With LDA, we obtain for CaZrIr₂ in P4/mmm (under biaxial strain of -3% in the (001) plane) (remark: doubtful) an average v_F of 6.813 10⁵ m/s. Calculations on LaYCo in Immm with HSE06 yield a lowest optical-branch frequency at the BZ center (negative for an imaginary mode) of 53.59 cm^-1. With PET-MAD-S 1.6 (machine-learned potential), we obtain for BiSbF₆ in Amm2 a highest Γ-point phonon frequency of the simulation cell of 449.3 cm^-1. Calculations on alpha-titanium in P6₃/mmc (under biaxial strain of -2.4% in the (101̄0) plane) with vdW-DF yield a lowest optical-branch frequency at the BZ center (negative for an imaginary mode) of 135.5 cm^-1. With optB88-vdW, we obtain for LiZn₂AlSe₄ in I4̄ (remark: without LO-TO splitting) a maximum zone-center phonon frequency (no LO-TO splitting) of 385 cm^-1. Calculations on yttria (Y₂O₃) in Pbcn with r2SCAN yield an a-axis length of 8.323 Å, a lattice constant b of 5.763 Å, a cell parameter along the c axis of 5.878 Å, a crystallographic density D_x of 5.320 g/cm3, an average distance from each atom to its closest neighbor of 2.235 Å and a smallest first-neighbour distance of yttrium of 2.231 Å. Experiment gives Y2O3 (bcc, Ia-3) a density of 5.03 g/cm³. With HISS+SOC, we obtain for SrZrP₂O₈ in P3̄ a computed minimum direct energy gap of 6.555 eV, a directional harmonic mean hole mass ⟨1/m_h*⟩⁻¹ of 2.148 m0, a Hill shear modulus of 43.86 GPa, an E_Hill of 110.3 GPa, an elastic stiffness constant C11 of 181.1 GPa and an elastic stiffness constant C12 of 91.24 GPa. Calculations on InGaTe₂ in P3m1 with LDA yield a lowest optical-branch frequency at the BZ center (negative for an imaginary mode) of 17.65 cm^-1. With HSE06, we obtain for ZnGaAlS₂O₂ in C2 (under biaxial strain of +1% in the (001) plane) a computed minimum direct energy gap of 2.795 eV, an E(ε) − E(0) of 1.722 meV atom⁻¹ and a mean in-plane normal stress in the tension-positive convention of 1.634 GPa. With r2SCAN+SOC, we obtain for HfTa₂Nb₂ in C2/m a cell volume per atom of 19 Å^3/atom. With HISS, we obtain for Ga₇PAs₆ in I4̄m2 a computed minimum direct energy gap of 2.032 eV and a directional harmonic mean hole mass ⟨1/m_h*⟩⁻¹ of 0.169 m0. Calculations on table salt (NaCl) in P4₂/mnm with HSE06 yield a computed E_g of 6.2 eV. As measured, NaCl (rock-salt, Fm-3m) has a band gap of 8.5 eV (approximate).